Computed values

Calculations on HoNi2Si3 in I4/mmm with r2SCAN yield a ρ of 6.84 g/cm³, an energy above the convex hull of competing phases of 37 meV/atom and a Fermi-level density of states of 0.43 per eV per atom.

With r2SCAN, we obtain for ordered Mg0.75Zn0.25Se in Pmn21 a ρ of 3.72 g/cm³, an energy above the convex hull of competing phases of 10 meV/atom and an atomisation energy per atom of 3.40 eV per atom.